First-principles data

At the DFT (r2SCAN) level, Ga1 K1 S4 Sn1 (space group I-4, no. 82) (under biaxial strain of -0.75% in the (001) plane) shows a perpendicular strain ε⊥ along the (001) normal of 0.880 %.
At the DFT (r2SCAN) level, Nb4N5 (space group I4/m) (-0.8% biaxial strain in the (001) plane) shows a perpendicular strain ε⊥ along the (001) normal of 0.355 %.